Computed values

Within r2SCAN+rVV10, tetragonal (P42/nmc) Hf0.5Zr0.5O2 with Sc on 12.5% of the cation sites and Ta on 12.5% of the cation sites (stress-free, one quasi-random Hf12Zr12Sc4Ta4O64 cell) is found to have an effective coordination number (ECN) of Ta of 5.5, a mean Ta bond length of 1.986 Å, an effective coordination number (ECN) of O of 3.2 and a mean O bond length of 2.115 Å.
yttrium and tantalum co-doped Hf0.5Zr0.5O2, antipolar orthorhombic phase (Pbca), at 12.5% and 12.5% of cation sites, respectively (stress-free, one quasi-random Hf12Zr12Y4Ta4O64 cell) was studied in r2SCAN+rVV10, where its effective coordination number (ECN) of Ta equals 6.7, its mean Ta bond length equals 2.048 Å, its effective coordination number (ECN) of O equals 3.3 and its mean O bond length equals 2.135 Å.
Within r2SCAN+rVV10, the perovskite phase of NaTaO3 ((001) film at +1% biaxial strain, space group P21/m) (remark: not checked against measurements) is found to have an ECN of Ta of 6, a max. Ta displacement from ideal site of 0.00 Å and a max. O displacement from ideal site of 0.43 Å.
Within r2SCAN+rVV10, gadolinium and tantalum co-doped Hf0.5Zr0.5O2, antipolar orthorhombic phase (Pbca), at 12.5% and 12.5% of cation sites, respectively (stress-free, one quasi-random Hf12Zr12Gd4Ta4O64 cell) is found to have an effective coordination number (ECN) of Ta of 6.6, a mean Ta bond length of 2.048 Å, an effective coordination number (ECN) of O of 3.3 and a mean O bond length of 2.137 Å.